Computed values

CaNi5Si3 (Cmcm) was studied in DFT-r2SCAN (remark: +3.33 eV on another face), where its carbon adsorption energy minus oxygen adsorption energy with the r2SCAN meta-GGA functional equals 3.12 eV.
Within DFT-r2SCAN, Zr4NbNi4P4 (I4/m) (remark: +3.18 eV on another face) is found to have a carbon adsorption energy minus oxygen adsorption energy with the r2SCAN meta-GGA functional of 4.57 eV.